First-principles data

compound  system  method  remark  result
OH-terminated Cu2O(100) (5.6 bridging groups per nm², a model for native Cu oxide) relative to methyl-terminated amorphous SiO2 (2.8 Si-CH3 and 1.4 OH per nm², a model for SiOCH)  initial uptake of bis(ethylcyclopentadienyl)ruthenium after the inhibitor aniline (100 Pa; a layer with a one-molecule gap in each cell wherever it stays), precursor at 10 Pa  transition-state theory on r²SCAN+rVV10 (no better than guessing on published processes)  this method missed its lab check on sticking probabilities; first steps on ideal surfaces, not a film's selectivity; one patch of a glass that a learned potential made; the limits are for a further step that takes 1 s or no time; the slab may have a lower form; this approach missed its lab check on selectivity; uptake on SiOCH is rough; uptake on oxidised Cu is rough  lower limit of log10 of the uptake rate on oxidised Cu over that on SiOCH (150 °C) 1.1; upper limit of log10 of the uptake rate on oxidised Cu over that on SiOCH (150 °C) 5.0
H⁺ fragment ion production via e⁻ + V(O)H3 → V(O)H2 + H⁺ + 2e⁻ in the gas phase  -  CCSD(T)//ωB97X-D3(BJ)  not checked against measurements; some of this molecule's thresholds have a large triples correction  thermochemical threshold energy at 0 K 15.87 eV